## alpha-quartz GeO2 (P3_121, No. 152), yttrium replacing germanium, charge 0, spin 1/2, about C1 symmetry, nucleus: Ge with 4 O at 1.70 to 1.77 Å, 4.03 Å from the atom with the most spin
PBEsol on HSE06 geometries results
remark: a lower, rearranged state exists
quadrupole coupling eQVzz/h of ⁷³Ge: 27.5 MHz
net spin on the atom (in its Voronoi cell): 0.000 electrons